Calculated properties

## Zr2TiN in Immm, (100) surface, 9.9 Å film
DFT-LDA results
density of states within about 0.2 eV of the Fermi level: 0.951 states/eV per atom

## WTi in Cmme, (110) facet, slab thickness = 7.7 Å
BEEF-vdW results
density of states within about 0.2 eV of the Fermi level: 1.327 states/eV per atom

## LaAgCuGe2 in I-4m2
GGA-PBEsol results
density of states within about 0.2 eV of the Fermi level: 0.271 states/eV per atom
shear modulus (Hill average): 52.55 GPa
Young's modulus (Hill average): 134.0 GPa
elastic constant C11: 164.5 GPa
elastic constant C12: 54.79 GPa
elastic constant C13: 74.65 GPa

## CoCaSi in P4/nmm, (100) facet, slab thickness = 17.4 Å
DFT-LDA results
density of states within about 0.2 eV of the Fermi level: 0.713 states/eV per atom

## Mo₂VC₂ in R3̄m, (112̄0) facet, slab thickness = 8.9 Å
r²SCAN results
density of states within about 0.2 eV of the Fermi level: 0.621 states/eV per atom

## ScZr8 in P6/mmm
GGA-PBEsol results
density of states within about 0.2 eV of the Fermi level: 0.692 states/eV per atom
shear modulus (Hill average): 52.11 GPa
Young's modulus (Hill average): 132.6 GPa
elastic constant C11: 178.9 GPa
elastic constant C12: 67.23 GPa
elastic constant C13: 43.26 GPa

## MgRuGa2 in P21/c, (010) surface, 3.7 Å film
DFT-LDA results
density of states within about 0.2 eV of the Fermi level: 0.626 states/eV per atom

## Ru₄CrTi₃ in P4/mmm, (110) facet, slab thickness = 4.3 Å
r²SCAN results
remark: doubtful
density of states within about 0.2 eV of the Fermi level: 0.855 states/eV per atom
spin polarisation near the Fermi level: 38.13 %
largest spin moment on one atom: 3.113 μB

## WNb₄Si₃ in I4/mcm, (101) facet, slab thickness = 11.2 Å
r²SCAN+SOC results
density of states within about 0.2 eV of the Fermi level: 0.482 states/eV per atom

## BaIrIn2 in Cmcm, (001) surface, 12.1 Å film
BEEF-vdW results
density of states within about 0.2 eV of the Fermi level: 0.604 states/eV per atom

## AgY₅ in P4/mmm, (110) facet, slab thickness = 5.0 Å
GGA-PBEsol results
density of states within about 0.2 eV of the Fermi level: 2.150 states/eV per atom

## Sc₃BC₃ in P4/mmm, (110) facet, slab thickness = 9.3 Å
DFT-LDA results
density of states within about 0.2 eV of the Fermi level: 0.252 states/eV per atom

## MnWVTi in F4̄3m, (110) facet, slab thickness = 4.2 Å
GGA-PBEsol results
density of states within about 0.2 eV of the Fermi level: 1.337 states/eV per atom

## RhLaSi in P2₁3, (001) facet, slab thickness = 12.7 Å
HSE12s+SOC results
density of states within about 0.2 eV of the Fermi level: 0.479 states/eV per atom

## Ru₄WTi₃ in R3̄m, (112̄0) facet, slab thickness = 8.6 Å
HSE results
remark: doubtful
density of states within about 0.2 eV of the Fermi level: 0.461 states/eV per atom

## Ag₂Sr₂Ge in C2/c, (100) facet, slab thickness = 9.8 Å
LDA (VWN) results
density of states within about 0.2 eV of the Fermi level: 0.493 states/eV per atom

## Sb₄Se₃Te₃ in Immm
r²SCAN results
density of states within about 0.2 eV of the Fermi level: 0.486 states/eV per atom

## Au₃Pt in I4/mmm, (100) facet, slab thickness = 8.2 Å
GGA-PBEsol results
density of states within about 0.2 eV of the Fermi level: 0.368 states/eV per atom

## RuY₃Ba in Pmma, (001) facet, slab thickness = 19.9 Å
HSE results
density of states within about 0.2 eV of the Fermi level: 0.848 states/eV per atom

## Pt₂B, (010) surface slab, approximately 8 Å thick, with Ni on the outermost Pt sites
r²SCAN results
density of states within about 0.2 eV of the Fermi level: 0.455 states/eV per atom

## PtCo₄Fe, (101̄0) surface slab, approximately 10 Å thick, with Ni on the outermost Co sites
r²SCAN results
density of states within about 0.2 eV of the Fermi level: 0.870 states/eV per atom
spin polarisation near the Fermi level: -68.09 %
largest spin moment on one atom: 3.224 μB

## Ga₆Zr₁₀N in P3̄1m, (112̄0) facet, slab thickness = 8.1 Å
BEEF-vdW results
density of states within about 0.2 eV of the Fermi level: 1.084 states/eV per atom

## AlRu₄Ti₅ in P4/mmm, (110) facet, slab thickness = 4.3 Å
HSE results
density of states within about 0.2 eV of the Fermi level: 0.498 states/eV per atom

## Sc₂Y₂La, (101) surface slab, roughly 12 angstroms thick, using the ordered phase's crystallographic axes, outermost scandium atoms replaced by zirconium
GGA-PBEsol results
density of states within about 0.2 eV of the Fermi level: 1.713 states/eV per atom

## AlZn₈Pt₆ in R3̄, (0001) facet, slab thickness = 10.3 Å
r²SCAN results
density of states within about 0.2 eV of the Fermi level: 0.384 states/eV per atom

## HfZrGe2 in Pmc21
GGA-PBEsol results
density of states within about 0.2 eV of the Fermi level: 0.208 states/eV per atom
shear modulus (Hill average): 77.22 GPa
Young's modulus (Hill average): 195.3 GPa
Poisson's ratio (Hill average): 0.265
longitudinal speed of sound in a polycrystal: 5.031 km/s
transverse speed of sound in a polycrystal: 2.846 km/s

## Ni₂SrSi₂N in I4/mmm, (100) facet, slab thickness = 5.7 Å
r²SCAN results
density of states within about 0.2 eV of the Fermi level: 0.421 states/eV per atom

## GaNi₂Sc₃ in P4/mmm
optB86b-vdW results
density of states within about 0.2 eV of the Fermi level: 0.671 states/eV per atom

## GaCuZr₄ in P4/mcc, (101) facet, slab thickness = 8.1 Å
r²SCAN results
density of states within about 0.2 eV of the Fermi level: 1.000 states/eV per atom

## La6AgGa in I4/mmm, (100) surface, 13.3 Å film
r²SCAN results
density of states within about 0.2 eV of the Fermi level: 1.002 states/eV per atom

## Ir₂HfSc₂ in P3̄m1
HSE results
density of states within about 0.2 eV of the Fermi level: 0.485 states/eV per atom

## MoTi₄ in P2₁/m
vdW-DF-cx results
density of states within about 0.2 eV of the Fermi level: 1.351 states/eV per atom